{"formula": "Al(CH₃)Cl adsorbate on Al/Cu-terminated θ-phase CuAl₂(101)", "xc": "rev-vdW-DF2", "minimum adsorbate–surface Al–Cu distance [Å]": 2.37, "shortest Al_ads–Al_surf distance [Å]": 2.79, "minimum adsorbate–surface Cl–Al distance [Å]": 2.55, "d(Al–C) in the adsorbate [Å]": 1.96, "d(C–H) in the adsorbate [Å]": 1.10, "d(Al–Cl) in the adsorbate [Å]": 2.28}
{"formula": "Al(Me-amd)Cl2 adsorbed on Al/Cu-terminated η2-CuAl(001) (axes b < c < a)", "case": "Me-amd: N,N'-dimethylacetamidinate", "xc": "rev-vdW-DF2", "minimum adsorbate–surface Al–Cu distance [Å]": 2.29, "shortest Al_ads–Al_surf distance [Å]": 2.96, "minimum adsorbate–surface N–Al distance [Å]": 1.98, "minimum adsorbate–surface Cl–Al distance [Å]": 2.55, "d(Al–N) in the adsorbate [Å]": 1.90, "maximum C-N bond length within the adsorbate [Å]": 1.47}